{"compound": "bare Ti(0001)", "system": "ordered monolayer of the thiol C18H38S (R-SH → RS* + ½ H2, R = octadecyl), 3.85 molecules per nm², 2 per cell", "method": "rev-vdW-DF2", "remark": "this kind of calculation missed its lab check; r2SCAN+rVV10's magnetism here may be an artefact; such changes were mostly too negative; without spin, though the layer may be magnetic", "work function change upon coating [eV]": -1.73}
{"compound": "amorphous ternary oxide containing gallium and zinc in a mole ratio of 1 to 5", "system": "O atom (neighbours Zn at 1.91 Å (which has 4 O), Zn at 1.95 Å (4 O), Zn at 2.00 Å (4 O), Ga at 2.08 Å (5 O)), non-defective cell, melt-quench realization 1, spectrum broadened by 1 eV, photon energies calibrated using the experimental ZnO peak", "method": "r2SCAN with a full core hole", "remark": "such values missed their lab check; a learned potential made the glass", "leading-edge position of the O K-edge XAS at σ_abs = 0.25 Mb [eV]": 532.28, "O K-edge XAS centroid (528–548 eV) [eV]": 538.64, "position of the 1st of 2 absorption peaks at the O K edge [eV]": 534.7, "energy of the 2nd of 2 peaks in the O K-edge XANES [eV]": 537.8}
{"compound": "beta-Ga2O3", "system": "In substitutional on Ga neighboring a Li substitutional on Ga, charge -1, spin 1/2, on the Ga site with 4 O at a mean 1.84 Å and the Ga site with 6 O at a mean 2.00 Å, about C1 symmetry, nucleus: In with 6 O at 2.06 to 2.21 Å, part of the defect, 2.17 Å from the atom with the most spin", "method": "PBEsol on HSE06 geometries", "quadrupolar coupling constant CQ of ¹¹⁵In [MHz]": 142, "atomic spin population (Voronoi partitioning) [electrons]": -0.004}
{"compound": "the aqueous cleavage of the In-N bond of In(NH2)2(NH3)-NHIn(NH2)2(NH3) (a cluster model of InN) by HF", "system": "3 further explicit waters, etchant at 1 mol/L, a path on which the metal first binds the new group", "method": "ωB97M-V/SMD//B3LYP-D4", "remark": "this method missed its lab check; the metal has fewer neighbors than in many solids, so may react far more easily than its film; the metal may hold too few waters; ωB97M-V's barriers on metals are below measured ones; forms with a further bridge, which can be much lower, were left out", "Gibbs free energy barrier at 25 °C (largest rise from the reactants or any preceding minimum) [kJ/mol]": 52.9, "log10 of the pseudo-first-order Eyring rate constant per bond in s⁻¹ at 25 °C and 1 mol/L etchant": 3.5}
{"compound": "antiparallel bilayer of Bi2Te3 sliding from AbCaB CbAcB to AbCaB AcBaC stacking", "system": "stacking sequence read from the bottom up, capital letters denote anions", "method": "rev-vdW-DF2", "remark": "the same calculation in r2SCAN+rVV10 missed its lab check; sensitive to the choice of valence shells", "Frenkel–Kontorova width of a shear-type domain wall [nm]": 3.07}
{"compound": "initially bare Si(100), with buckled dimers (p(2×2)), after adsorbing 13.5 I per nm²", "system": "reaction 1/2 I2(g) → I(surface), 1.18 nm² cell", "method": "rev-vdW-DF2//r2SCAN+rVV10", "remark": "r2SCAN+rVV10 missed its lab check on metals; a rebuilt layer, which a real surface needn't reach", "avg. reaction energy, zero to current coverage [eV]": -0.97, "mean differential reaction energy over the coverage step from 10.2 per nm² to this coverage [eV]": -0.29}
{"compound": "homogeneous gas-phase protolytic reaction between TaBr3F2 and HF producing TaBr2F3 and HBr", "method": "r2SCAN-D4//ωB97X-D3(BJ)", "remark": "the same calculation in ωB97M-V missed its lab check on transition metals' reaction enthalpies", "ΔH_rxn at 298 K [kJ/mol]": -34.6}
{"compound": "monoclinic ZrO2", "space_group": "P21/c", "system": "F on O's site next to La on Zr's site, charge +1, spin 1/2, on the O site with 3 Zr at a mean 2.09 Å, about C1 symmetry, nucleus: Zr with 7 O at 2.03 to 2.32 Å, 3.95 Å from the atom with the most spin", "method": "r2SCAN on HSE06 geometries", "remark": "a lower, rearranged state exists; the isotropic part lacks core polarization; in a test radical the isotropic part was over 25% off the all-electron value", "⁹¹Zr anisotropic hyperfine coupling constant b (A∥ = a + 2b) [MHz]": -4.00}
{"compound": "melt-quenched amorphous InGaZnO4 (quench rate 3 K/ps)", "system": "O atom (bonded to 1 In and 3 Zn; 2.92 Å from the defect) at an O vacancy with one H 2.9 Å away (charge -1; as H on metal; the missing O was bonded to 3 In; the metals nearest to the vacant site are In at 1.9 Å, In at 1.9 Å, In at 2.0 Å, Zn at 2.9 Å and Ga at 3.5 Å)", "method": "LAK on r2SCAN geometries", "remark": "such values missed their lab check; a learned potential made the glass; metals trap two of the electrons, and in HSE06 such forms are almost never as stable as charge +1; includes a lasting rearrangement of the glass", "oxygen-17 quadrupolar coupling C_Q [MHz]": -2.12}
{"compound": "initially bare Al(110), then modified (added Br: 6.7 per nm²)", "system": "recoil ejection of AlBr from the surface, kick along the outward normal to the group AlBr as a whole with ligands that it shared with its neighbours, which has 7 Al-Al, 1 Al-Br and 1 Br-Al bonds to the surface and whose Al lies 2.24 Å below the highest atom, 0.90 nm² cell at 0 K, one trajectory after a recoil of 3.651 eV", "method": "r2SCAN molecular dynamics", "maximum magnitude of the restoring force acting on the outgoing AlBr [eV/Å]": 2.31, "height gain of the AlBr at peak restoring force [angstrom]": 0.650, "outgoing polar angle θ_out of AlBr at the point of escape [°]": 16, "parallel kinetic energy E∥ of AlBr on clearing the surface [eV]": 0.03, "rovibrational kinetic energy of AlBr as it clears the surface [eV]": 0.02, "E_kin of the slab at the instant the ejected AlBr clears the surface [eV]": 0.44}
{"compound": "wurtzite AlN", "system": "Ge substitutional on Al neighboring a vacant Al site, charge -1, spin 1/2, about Cs symmetry, nucleus: Ge with 4 N at 1.79 to 1.91 Å, part of the defect, 4.9 Å from the atom with the most spin", "method": "PBEsol on HSE06 geometries", "remark": "the isotropic part lacks core polarization", "a_iso(⁷³Ge) [MHz]": -0.24, "⁷³Ge anisotropic hf coupling A_aniso (A∥ = A_iso + 2A_aniso) [MHz]": -0.06}
{"compound": "amorphous In-Ga-Zn-O (In:Ga:Zn = 2:3:1)", "system": "O atom (bonded to 3 Ga; 2.57 Å from the defect) at an O vacancy holding one H (charge +1; as H on metal; the missing O was bonded to 1 In, 2 Ga and 1 Zn; nearest metals Ga at 2.0 Å, Zn at 2.1 Å, In at 2.3 Å, Ga at 2.4 Å and Ga at 3.4 Å)", "method": "LAK on r2SCAN geometries", "remark": "such values missed their lab check; a learned potential made the glass; includes a lasting rearrangement of the glass", "oxygen-17 quadrupolar coupling C_Q [MHz]": 5.49}
{"compound": "aqueous reaction between the OH⁻ anion and Si(SiH3)3-H (a cluster analogue of silicon) that breaks the Si–H bond", "system": "4 additional explicit H₂O, etchant at 1 mol L⁻¹, associative reaction path", "method": "LC-ωPBE-D3(BJ)/SMD//B3LYP-D4", "remark": "this method missed its lab check", "reactant-complex free energy at 25 °C, referenced to the free reactants [kJ/mol]": 27.7, "Gibbs energy of activation Δ‡G for TS1 measured from the isolated reactants (formation of the Si-O bond, 25 °C) [kJ/mol]": 56.7, "Gibbs free energy change for forming the intermediate adduct from the separated reactants at 25 °C [kJ/mol]": 46.2, "G(TS2) − G(separated reactants) for the Si–H bond-breaking and H-transfer step at 25 °C [kJ/mol]": 78.5, "free energy of the product complex with respect to the isolated reactants at 25 °C [kJ/mol]": -44.8}
{"compound": "α-cristobalite SiO2(101) with 4.9 single silanols per nm²", "system": "C atom (in C4H10InO3; bonded to 3 H and C; one of 2 alike) of the adsorbed product of the step O-InEt2* + O3 → O-InEt(OOOEt)* (earlier: InEt3 binds at O-H and loses Et as C2H6), coverage 0.61 per nm²", "method": "PBEsol ΔSCF on r2SCAN+rVV10 geometries", "remark": "not checked against measurements; the product may have lower forms", "core-level C 1s binding-energy shift (relative to C bonded to 3 H and C in gaseous InEt3) [eV]": 0.02}
{"compound": "4H-SiC", "system": "Cl substitutional on C neighboring a Sc substitutional on Si, 4H, charge state +1, S = 1/2, C(k) and Si(k) sites, approx. Cs symmetry", "method": "DD-PBE0 on HSE06 geometries", "spin population summed over all C atoms [electrons]": 0.25, "spin population summed over all Cl atoms [electrons]": 0.02, "spin population summed over all Sc atoms [electrons]": 0.00, "spin population summed over all Si atoms [electrons]": 0.72}
{"compound": "a-ZrSiO4", "system": "one triplet O2 molecule, most stable site in a single supercell, center 2.75 Å from the nearest unperturbed host atom, shortest guest–host distance d(O–O) = 2.85 Å", "method": "rev-vdW-DF2 on r2SCAN+rVV10 geometries", "remark": "not checked against measurements; a learned potential made the glass; the search can miss sites where the gas takes an electron or reacts", "incorporation energy E_inc (free-gas reference, negative means bound) [eV]": -0.17}